Simulation summary

* SnO2 (stannic oxide) (Ama2): r2SCAN meta-GGA optical transition energy (median) 8.585 eV
* GeMg4O5 (I4/mmm), at 20 GPa: HLE17 optical transition energy (median) 4.359 eV
* WInN3 (Pmc21): AK13 optical transition energy (median) 4.250 eV
* AgBaPO4 (P-42c): OFR2 optical transition energy (median) 9.699 eV, energy relative to the ordered I-4 structure 58.25 meV per atom
* CH6N3O4Re (P-1), at 6 GPa: rVV10 optical transition energy (median) 7.111 eV
* GaYAg2GeO6 (C2), lattice fixed to that of Ag2InGaGeO6: r2SCAN meta-GGA optical transition energy (median) 8.155 eV
* GaZn2AgO4 (C2): HSE06 hybrid DFT optical transition energy (median) 8.713 eV
* SnZn4GeO8 (C2/m): DFT (PBEsol) optical transition energy (median) 8.447 eV